Computed values

Task: estimate the scalar-relativistic Hartree-Fock result for the Mn–Cs pair (neutral atoms, isolated) (lowest state found, E(AB) − E(A) − E(B)) (remark: not checked against measurements).
Answer: interaction energy ΔE_int at 1.3 Å 56.41 eV, interaction energy ΔE_int at 1.4 Å 40.09 eV, interaction energy ΔE_int at 1.5 Å 29.03 eV, interaction energy ΔE_int at 1.6 Å 21.59 eV, interaction energy ΔE_int at 1.8 Å 12.72 eV and interaction energy ΔE_int at 2 Å 8.013 eV

Q: What does TASK on r2SCAN geometries give for tin-doped GaAs (F-43m) with a dopant concentration of 6.9×10²⁰ atoms/cm³ (3.12% of the gallium replaced) (periodic neutral impurities, r2SCAN lattice of the undoped host, spin-orbit coupling neglected) (remark: not checked against measurements)?
A: The free-electron count per dopant is 1.

Task: estimate the rev-vdW-DF2 result for the (001) surface of Rh2Si (space group Pnma) (outer planes as cut: Si/Rh/Rh/Si at depths of 0.0/0.3/1.3/1.6 Å, axes: 5.5 × 3.9 × 7.4 Å) (remark: not checked against measurements).
Answer: E_vac − EF 4.90 eV

Q: What does ωB97X-D3(BJ) give for gaseous W(CO)5(NH3)⁻ (doublet, anion of: amminepentacarbonyltungsten)?
A: The q_Hirshfeld(W) is -0.02 e, the minimum Hirshfeld fragment charge of one carbonyl ligand is -0.22 e, the highest net charge on an individual carbonyl ligand from Hirshfeld population analysis is -0.21 e, the net Hirshfeld charge on coordinated NH₃ is 0.08 e, the net Hirshfeld spin population at the W site is 0.07 and the min. Hirshfeld spin on one CO ligand is -0.05.

Task: estimate the ωB97M-V/SMD//B3LYP-D4 result for the third intermediate in the aqueous cleavage of the Si-N bond of SiF3-NHSi(OH)3 (a cluster model of silicon nitride) by OH⁻ (3 further explicit waters, etchant at 1 mol/L, associative path; at this point: adduct).
Answer: Wiberg bond order (WBO) of the silicon–nitrogen bond to the leaving group 0.36, net atomic charge of the silicon centre from intrinsic atomic orbitals 1.93 e and IAO charge on the leaving N -0.97 e

Q: What does LC-ωPBE-D3(BJ)/SMD//B3LYP-D4 give for aqueous-phase B–F bond cleavage in [B(OH)3-F]⁻ by H2O with assistance from HF (3 extra explicit H2O, [etchant] = 1 M, dissociative mechanism) (remark: this method missed its lab check)?
A: The free energy of the pre-reaction complex with respect to the isolated reactants at 25 °C is 11.5 kJ mol⁻¹, the Gibbs energy of the first transition state relative to the separated reactants (B-F breaks and H transfer, 25 °C) is 41.4 kJ/mol, the Gibbs energy of the first intermediate relative to the separated reactants (with the bond broken and nothing in its place, 25 °C) is 5.3 kJ/mol, the Gibbs energy ΔG at 25 °C of transition state 2 (2 hydrogen transfers) referenced to infinitely separated reactants is 31.2 kJ mol⁻¹, the G_IM2 − ΣG(isolated reactants) at 25 °C (bond-cleaved intermediate with the vacated site unoccupied) is 3.7 kJ mol⁻¹ and the ΔG(isolated reactants → TS3) at 25 °C with the B-O bond forming in TS3 is 37.5 kJ mol⁻¹.

Q: What does DD-PBE0 on HSE06 geometries give for copper on the hafnium site (CuHf) in monoclinic hafnium oxide (space group P21/c) (0 charge state, S = 1/2, symmetry close to C1) (remark: a lower, rearranged state exists)?
A: The total copper spin population is 0.00 electrons, the total hafnium spin population is -0.03 electrons and the total oxygen spin population is 1.03 electrons.

Task: estimate the scalar-relativistic Hartree-Fock result for an isolated pair of neutral Li and Ne atoms (lowest electronic state found, classical scattering by the repulsive part of the potential, by centre-of-mass energy) (remark: not checked against measurements).
Answer: momentum-transfer cross section at 100 eV 1.19 Å², momentum-transfer cross section at 300 eV 0.469 Å², momentum-transfer cross section at 1000 eV 0.150 Å² and momentum-transfer cross section at 3000 eV 0.0455 Å²

Task: estimate the PBEsol + Boltzmann transport with a constant mean free path result for Cs2Cu5Se4 (space group Cmcm) (r2SCAN-optimized geometry with lattice parameters a < c < b) (remark: the same calculation in r2SCAN missed its lab check; a component's sign depends on the scattering that is assumed; so anisotropic that a polycrystal's value can lie far from the mean; numerically unsure, as it hardly conducts in one direction).
Answer: ordinary Hall coefficient R0 at 295 K in a weak field parallel to a (negative for electron-like carriers) 77.4 ×10⁻¹⁰ m³/C, 295 K ordinary Hall coeff. (low field, B along b, − for electrons, + for holes) 13.0 ×10⁻¹⁰ m³/C, low-field ordinary Hall coefficient RH at 295 K for B ∥ c 8.38 ×10⁻¹⁰ m³/C and direction-averaged ordinary low-field Hall coefficient RH at 295 K (negative for electrons) 32.9 ×10⁻¹⁰ m³/C

Task: estimate the r2SCAN-D4//ωB97X-D3(BJ) result for the gas-phase oxidative addition PtCl2(CO) + Si2H6 → Pt(SiH3)2Cl2(CO) (remark: the same calculation in ωB97M-V missed its lab check on transition metals' reaction enthalpies; a species has a lower, rearranged form).
Answer: 298 K reaction enthalpy -174.8 kJ mol⁻¹

Q: What does r2SCAN+rVV10 give for isolated Mo atom on a suspended pristine 1H-WSe2 monolayer (transition state for permeation through the layer)?
A: The distance of the atom from the monolayer mid-plane is 1.13 angstrom, the Bader charge of Mo is 0.76 e, the atomic moment of molybdenum by Hirshfeld analysis is 0.00 μB, the total spin moment M_tot is 0 μB, the shortest Mo–Se distance d_min is 2.39 angstrom and the shortest Mo–W distance d_min is 2.39 angstrom.

Task: estimate the rev-vdW-DF2 result for dissociation of adsorbed SiClF into SiF* and Cl* on Si-terminated Mo3Si(110) (remark: not checked against measurements).
Answer: reaction energy relative to isolated adsorbed species, without coadsorbate interactions 0.10 eV

Q: What does RPBE//rev-vdW-DF2 give for the reaction RuF5* + Al* → RuF4* + AlF* on Al-terminated RuAl(100) (remark: this method puts whole depositions too far uphill)?
A: The reaction energy relative to isolated adsorbed species, without coadsorbate interactions is -1.69 eV.

Task: estimate the r²SCAN result for Si dangling-bond defect of the Si_2O≡Si type near the interface of SiO2 on Si(001) (1.2 Å into the Si from interface 1, total charge 0, reaction: Si• + H2O → Si-OH + H) (remark: one path at one site in one model; the released atom ends up bonded, not free; an end point may not be fully relaxed; not checked against measurements).
Answer: formation energy of the final state from the neutral dangling bond and gas-phase H2O -1.07 eV

Task: estimate the HSE06 on r2SCAN geometries result for a Ga atom (bonded to 4 O; 2.58 Å from the defect) at interstitial H (charge +1; as a hydroxyl; nearest metals Ga at 2.4 Å, Ga at 2.6 Å, In at 2.6 Å, Ga at 2.8 Å and Ga at 2.9 Å) in a-In–Ga–Zn–O with cation ratio In:Ga:Zn = 1:4:1 (remark: such values missed their lab check; a learned potential made the glass; includes a lasting rearrangement of the glass).
Answer: nuclear quadrupole coupling constant C_Q of ⁷¹Ga 16.1 MHz

Q: What does transition-state theory on HSE06-D3(BJ)//r2SCAN+rVV10 give for the reaction SiH3Me → SiH2Me* + H* (opening one of the surface's Si-Ge bonds; SiH3Me = methylsilane) on Si0.5Ge0.5(100)-(2×1) with the dangling bond of each dimer atom saturated by one H (1.22 nm² slab cell, gas phase at 10 Pa) (remark: r2SCAN+rVV10 missed its lab check on sticking probabilities; one random arrangement of the alloy; with estimated vibrations)?
A: The log10(r_net / s⁻¹) per site at 150 °C, competing reactions neglected is -18.1, the log10(r_net / s⁻¹) per site at 250 °C, competing reactions neglected is -14.2, the log10(r_net / s⁻¹) per site at 350 °C, competing reactions neglected is -11.6 and the log10(r_net / s⁻¹) per site at 450 °C, competing reactions neglected is -9.6.

Task: estimate the LAK + Boltzmann transport with a constant relaxation time result for YNiAl (space group P-62m) (r²SCAN geometry) (remark: the same calculation in r2SCAN missed its lab check on Hall coefficients for a constant mean free path; a component's sign depends on the scattering that is assumed; so anisotropic that a polycrystal's value can lie far from the mean).
Answer: ordinary Hall coefficient R0 at 295 K in a weak field parallel to a (negative for electron-like carriers) 1.95 ×10⁻¹⁰ m³/C, low-field ordinary Hall coefficient RH at 295 K for B ∥ c 0.117 ×10⁻¹⁰ m³/C and direction-averaged ordinary low-field Hall coefficient RH at 295 K (negative for electrons) 1.34 ×10⁻¹⁰ m³/C

Task: estimate the harmonic transition-state theory on r2SCAN+rVV10//rev-vdW-DF2 result for HF_ads → F_ads + H_ads on NiAl(110), Al/Ni-terminated (remark: the same calculation in rev-vdW-DF2 missed its lab check on barriers).
Answer: log10 of the forward rate coefficient in s⁻¹ at 200 °C 12.0, log10 of the forward rate coefficient in s⁻¹ at 300 °C 12.0, log10 of the forward rate coefficient in s⁻¹ at 400 °C 11.9, log10 of the reverse rate constant in s⁻¹ at 300 °C, per site at unit coverages 2.0 and log10 of the reaction probability per incident gas molecule at 300 °C -0.2

Task: estimate the CCSD(T)//ωB97X-D3(BJ) result for gaseous BMe(AsH3) (name: (arsine)(methyl)boron) (remark: not checked against measurements; a ground state's spin is unsure).
Answer: VIE 7.91 eV and ionization energy (adiabatic) 6.60 eV

Task: estimate the rev-vdW-DF2 result for the reaction SiCl3I* → SiCl3* + I* on Si-terminated C54-TiSi2(111) precovered with 8.8 Si per nm² (1.36 nm² cell) (remark: this method missed its lab check on clean surfaces' barriers).
Answer: forward barrier Ea,fwd, referenced to the adsorbed reactant 0.40 eV, reverse barrier referenced to the products adsorbed separately 1.22 eV and transition-state energy relative to the gas-phase reactant -0.09 eV

Q: What does harmonic transition-state theory on RPBE//rev-vdW-DF2 give for the reaction Rh(acac)(cod)* + H* → Rh(cod)* + Hacac* on Rh(111) (Hacac: acetylacetone (enol), acac: acetylacetonate, cod: 1,5-cyclooctadiene) (remark: the path may rise further; a lower path, on which other bonds change too, may exist; only an estimate, as no saddle converged)?
A: The log10 of the forward rate constant in s⁻¹ at 200 °C, per site at unit coverages is 1.6, the log10 of the forward rate constant in s⁻¹ at 300 °C, per site at unit coverages is 3.9, the log10 of the forward rate constant in s⁻¹ at 400 °C, per site at unit coverages is 5.6 and the log10 of the reverse rate constant in s⁻¹ at 300 °C, per site at unit coverages is 1.3.

Q: What does PBE0-D3(BJ)/SMD//B3LYP-D4 with no outer waters give for the aqueous conversion of [Ce(HO2)3(H2O)3] (roughly tricapped trigonal prismatic, doublet, ligand bound by 3 O and 3 OH, protonated at coordinated O ×3) to [Ce(HO2)3(H2O)] (capped octahedral, doublet, ligand bound by 3 O and 3 OH, protonated at coordinated O ×3) (balanced by liquid water; ligand, in any protonation state: peroxide) (remark: not checked against measurements)?
A: The ΔG° at 25 °C is -3.4 kJ mol⁻¹.

Task: estimate the r²SCAN result for an extra Na atom in amorphous SiO2 of low density (charge +1, mean over cells) (remark: not checked against measurements; the glass is a bond-switching model).
Answer: effective migration barrier over 10 Å, measured from the lowest site 0.44 eV

Q: What does rev-vdW-DF2//r2SCAN+rVV10 give for the reaction N-[C4H8O]* + Mo(NtBu)2(NMe2)2 → N-Mo(NtBu)2(NMe2)* + [C4H8O]NMe2* (Mo(NtBu)2(NMe2)2 = bis(tert-butylimido)bis(dimethylamido)molybdenum) at a full inhibitor layer of butanal (bound by butanal → C4H8O*; 0.9 per nm²) on amorphous Si3N4 with 4.3 NH2 and 4.3 NH per nm² (1.16 nm² cell) (remark: not checked against measurements; crowded by its periodic images; from a constrained structure, not a true saddle; its edge-sharing tetrahedra may be unusually reactive; one patch of a glass that a learned potential made; the slab has a lower form)?
A: The activation barrier relative to the adsorbed state is 5.23 eV.

Q: What does rev-vdW-DF2 give for CH3CCHCCH on a ScSi(010) surface terminated by both Sc and Si atoms (indexed with c < a < b)?
A: The net Bader charge of the adsorbate is -2.71 e, the ΔΦ_ads at an area of 1.16 nm² per adsorbate is 0.22 eV and the ω_max of the adsorbate (harmonic) is 2970 cm^-1.

Task: estimate the DD-r2SCAN result for interstitial N in 4H-SiC (space group P63mc) (net spin 1 μB at charge 0 and 0 μB at charge -1, in a metastable form at charge -1) (remark: such values missed their lab check).
Answer: E_rel (q = 0, from the q = -1 geometry) 1.11 eV, Huang-Rhys parameter for charge state 0, from the relaxed geometry of charge state -1 23, effective mode energy in charge state 0, one-dimensional 0/-1 configuration coordinate 45 meV, E_rel (q = -1, from the q = 0 geometry) 0.74 eV, Huang-Rhys parameter for charge state -1, from the relaxed geometry of charge state 0 13 and effective mode energy in charge state -1, one-dimensional 0/-1 configuration coordinate 52 meV

Q: What does LAK on r2SCAN geometries give for an O atom (bonded to 3 Ga; 2.49 Å from the defect) at interstitial H (charge -1; as H on metal; nearest metals Ga at 1.6 Å, Ga at 2.1 Å, Ga at 2.8 Å, Ga at 2.8 Å and Ga at 3.5 Å) in a-Ga2O3 (remark: such values missed their lab check; a learned potential made the glass; usually not the lowest form at this charge)?
A: The C_Q (e²qQ/h) of ¹⁷O is 6.27 MHz.

Q: What does LAK + Boltzmann transport give for Si-terminated fluorite CoSi2(111) with an ordered adlayer of one H atom per primitive surface cell (cut with its top layer 0.77 Å above the next (Co) layer, primitive surface cell) (remark: the same calculation in r2SCAN missed its lab check on pure metals; the layer's order was imposed; the layer has no moiré or disorder to scatter from)?
A: The non-specularity 1 − p of electron scattering (0 if specular) is 0.291 and the slope of film resistivity versus inverse thickness per surface, thick-film limit is 5.54 μΩ cm nm.

Task: estimate the PBEsol on r2SCAN geometries result for substitutional rhodium on an ruthenium site in a-Ru37Ta37N26 (average over sites) (remark: not checked against measurements; a learned potential made the glass; only 2 sites gave a value).
Answer: substitution energy with bulk Rh and bulk Ru as reference states -0.32 eV

Task: estimate the HISS result for an O vacancy with added 2 Cl near the interface of amorphous HfO2 on amorphous In2O3 (0.6 Å into the amorphous In2O3 from interface 1) (remark: one site in one model; shallow levels aren't counted; includes a wider rearrangement of the stack).
Answer: stable charge state at the a-In2O3 VBM 2 e and stable defect charge for the Fermi level at the bottom of the conduction band of amorphous In2O3 0.00 e

Task: estimate the ωB97M-V//ωB97X-D3(BJ) result for the gas-phase reaction MoOCl4 + SiF(OH)(OSiH3)2 → MoO(OSiF(OSiH3)2)Cl3 + HCl (second reactant: a molecular model of a silanol beside a fluoride; surface modeled: silica).
Answer: transmission coefficient κ (Eckart tunneling, highest TS, 100 °C) 1.6, transmission coefficient κ (Eckart tunneling, highest TS, 200 °C) 1.4, transmission coefficient κ (Eckart tunneling, highest TS, 300 °C) 1.2 and transmission coefficient κ (Eckart tunneling, highest TS, 400 °C) 1.2

Q: What does r²SCAN give for the (21-34) twin-matrix interface in HCP osmium (remark: this method missed its lab check)?
A: The interfacial energy of the grain boundary is 2.567 J/m^2 and the ΔV/A is 0.33 angstrom.